Calculated properties

When F at an interstitial site in amorphous InGaZnO4 formed by cooling at 3 K/ps (fluoride site at q = -1, F–Zn bond lengths 2.06 and 2.08 Å, Fermi level at the CBM, referenced to ½F2) is calculated with HSE (remark: a learned potential made the glass; not checked against measurements; one site in one model), the ΔE_f (charge -1) is -2.84 eV.

We ran HSE on the point defect Na_i in 2H-tungsten disulfide (P6_3/mmc, hexagonal) (using elemental reference phases for the atomic chemical potentials) (remark: a lower state may be missing; not checked against measurements) and found that its formation energy with the Fermi level at midgap is 0.08 eV, its most stable charge state with the Fermi level at midgap is 1 e and its formation energy at the VBM for charge state +1 is -0.72 eV.